Computed values

Au substituting for Si at the Σ13 (510)[001] symmetric tilt grain boundary in diamond-cubic Si, substituting for Si 0.9 Å from the boundary plane, charge 0, one solute atom per 1.51 nm² by DFT-r2SCAN (remark: not checked against measurements) -> energy change on moving the solute from a substitutional site in bulk Si to the segregation site -0.73 eV